Calculated properties

We ran r2SCAN+U+rVV10 on Cl6KNiTl [P-31c, No. 163] and found that its hole effective density of states (Nv) at 300 K is 6.5e+20 cm⁻³, its VB1–VB2 splitting in the spin channel of the VBM is 0.00 eV and its absolute VBM↑–VBM↓ separation is 0.22 eV.
When Hf2RhV2 [I4/mmm, No. 139] is calculated with r2SCAN, the ⟨V_Bader⟩(Hf) is 15.5 Å^3, the ⟨V_Bader⟩(V) is 15.5 Å^3 and the ⟨V_Bader⟩(Rh) is 21.9 Å^3.
We ran r2SCAN+rVV10 on NpTe6Tl3Y2 [C2/m, No. 12] and found that its nearest-neighbour Y–Te distance is 3.09 Å, its nearest-neighbour Np–Te distance is 3.15 Å and its nearest-neighbour Tl–Te distance is 3.41 Å.
When CuSc3Zn2 [Cmmm, No. 65] is calculated with r2SCAN, the net spin moment is 0.00 μB/atom.
When Mg2Rh5B2Sb [P4/mbm] is calculated with r2SCAN, the heat of formation is -0.59 eV atom⁻¹.
We ran r2SCAN + spin-orbit coupling on V6FeGa [Pm-3] and found that its orbital contribution to the V magnetic moment with spins oriented along the a axis is -0.008 μ_B and its orbital contribution to the Fe magnetic moment with spins oriented along the a axis is 0.032 μ_B.
When BaCaCo2Fe2O7 [P1] is calculated with r2SCAN+U, the stiffness coefficient c45 is -1.8 GPa, the stiffness coefficient c46 is 1.4 GPa and the stiffness coefficient c56 is 2.5 GPa.
When antifluorite Rb2S is calculated with r2SCAN + spin-orbit coupling, the VB spin splitting is 0.00 meV, the valence-band spin-splitting coefficient α is 0.00 eV Å, the conduction-band spin splitting is 0.00 meV and the SOC-induced spin-splitting parameter α (conduction band) is 0.00 eV Å.